{"compound": "cubic boron arsenide", "system": "H at an interstitial site, neutral charge state with 1 unpaired electron", "method": "r2SCAN", "remark": "rough, as an atom is too loosely held to be harmonic", "on-site IFC of H (softest axis) [eV/Å²]": 1.5, "intermediate principal value of the onsite force-constant tensor Φii of the hydrogen atom [eV/Å²]": 1.5, "H self-force constant along the stiffest principal axis [eV/Å²]": 19.3}
{"compound": "Cu2O(100) with 5.6 bridging OH per nm² (a model of copper's native oxide)", "system": "reaction O-H* + MoF6 → O-MoF5* + HF, 1.43 nm² cell", "method": "HSE06-D3(BJ)//r2SCAN+rVV10", "remark": "r2SCAN+rVV10 missed its lab check on barriers; a spin crossing wasn't calculated; a structure isn't fully relaxed; an electron probably moves on adsorption; its electronic state is in doubt; the adsorbed molecule is an ion", "activation barrier from the adsorbed state [eV]": 0.67}